DFT results

[r2SCAN] ScNi3CuB (space group P6/mmm): wavelength of the reflectance dip = 430 nm, reflectivity at the dip = 46 %